[Ti(C₆H₄NO₂)(OH)₃(H₂O)] (solvent: water), distorted octahedral, singlet, ligand bound by 1 carboxyl O and 1 ring N; ligand, in any protonation state: picolinate; ωB97M-V/SMD//B3LYP-D4 with no outer waters; Wiberg index of the titanium–carboxyl oxygen bond 0.45; WBI between Ti and the donor N atom in the ligand ring 0.31; min. Ti–O(hydroxo) Wiberg bond order (WBO) 0.90; WBI_max(Ti–OH) 0.99; WBI for the Ti–O_water bond 0.22